Computed values

tetragonal Nb<sub>2</sub>Pd<sub>9</sub>Sb (niobium palladium antimonide) (P4/mmm, tetragonal), Sb<sub>Pd</sub> (q = 0) defect (site 1 of 4), supercell size: 24 atoms by HSE06 => DOS near E<sub>F</sub> (about ±0.4 eV) 0.453 states/eV per atom